When NiMoTiHf [P4mm] is calculated with PBEsol, the lowest optical phonon at the zone centre (negative if imaginary) is 95.61 cm⁻¹.